{"formula": "ordered Mg0.75Cd0.25O", "sg": "C2/m, #12", "xc": "DFT-LDA", "directional harmonic mean hole mass ⟨1/mh*⟩⁻¹ [m_0]": 1.216}
{"formula": "Na2LiVS2Se2", "sg": "P2, #3", "xc": "HSE", "remark": "doubtful", "directional harmonic mean hole mass ⟨1/mh*⟩⁻¹ [m_0]": 2.819}
{"formula": "LuGa2N3", "sg": "Imm2", "xc": "GGA-PBEsol", "directional harmonic mean hole mass ⟨1/mh*⟩⁻¹ [m_0]": 1.317, "G_VRH [GPa]": 56.18, "Hill Young's modulus EH [GPa]": 150.9, "Poisson's ratio (Voigt–Reuss–Hill average)": 0.343, "vL (polycrystal) [km s⁻¹]": 5.543}
{"formula": "BeHg2TeSe2", "sg": "Cmc21", "xc": "HISS", "directional harmonic mean hole mass ⟨1/mh*⟩⁻¹ [m_0]": 0.226, "mixing enthalpy with respect to Cmc21 BeHg2Te3 and Cmc21 BeHg2Se3 [meV atom⁻¹]": 16.15}
{"formula": "CaMgAsH", "sg": "P4/nmm, #129", "xc": "GGA-PBEsol", "directional harmonic mean hole mass ⟨1/mh*⟩⁻¹ [m_0]": 0.579, "G_VRH [GPa]": 30.76, "Hill Young's modulus EH [GPa]": 75.56, "elastic stiffness coefficient c11 [GPa]": 111.9, "elastic stiffness coefficient c12 [GPa]": 15.59}
{"formula": "SrCaNBr", "sg": "R-3m", "xc": "SCAN+rVV10", "remark": "doubtful", "directional harmonic mean hole mass ⟨1/mh*⟩⁻¹ [m_0]": 2.558}
{"formula": "ordered Rb0.5Na0.5InBr2", "sg": "P2/m, #10", "xc": "LDA (VWN)", "remark": "doubtful", "directional harmonic mean hole mass ⟨1/mh*⟩⁻¹ [m_0]": 1.213}
{"formula": "Cs2SrSn2S4", "sg": "C2/m", "xc": "TASK", "directional harmonic mean hole mass ⟨1/mh*⟩⁻¹ [m_0]": 0.894}
{"formula": "ScGaF6", "sg": "R-3, #148", "xc": "DFT-LDA", "remark": "doubtful", "directional harmonic mean hole mass ⟨1/mh*⟩⁻¹ [m_0]": 9.316}
{"formula": "ordered Mg0.5Cd0.5Se0.5S0.5", "sg": "I41md, #109", "xc": "N12-SX", "directional harmonic mean hole mass ⟨1/mh*⟩⁻¹ [m_0]": 0.408, "maximum zone-centre vibrational frequency of the computational cell [cm⁻¹]": 270.1}
{"formula": "Sr2GaNbO6", "sg": "I4/m, #87", "xc": "MS1", "remark": "doubtful", "directional harmonic mean hole mass ⟨1/mh*⟩⁻¹ [m_0]": 1.452}
{"formula": "RbPCl3F", "sg": "P1, #1", "xc": "HSE", "remark": "doubtful", "directional harmonic mean hole mass ⟨1/mh*⟩⁻¹ [m_0]": 4.818}
{"formula": "YAuOSe", "sg": "Cmme", "xc": "r²SCAN+SOC", "directional harmonic mean hole mass ⟨1/mh*⟩⁻¹ [m_0]": 0.286}
{"formula": "Pb3Zn2SeTe4", "sg": "R3m, #160", "xc": "GGA-PBEsol", "directional harmonic mean hole mass ⟨1/mh*⟩⁻¹ [m_0]": 0.378}
{"formula": "NaLi2LaP2", "sg": "P-3m1", "xc": "MGGAC", "directional harmonic mean hole mass ⟨1/mh*⟩⁻¹ [m_0]": 0.530}
{"formula": "Y4TeSe3At4", "sg": "Cm", "xc": "SCAN+rVV10", "directional harmonic mean hole mass ⟨1/mh*⟩⁻¹ [m_0]": 0.508}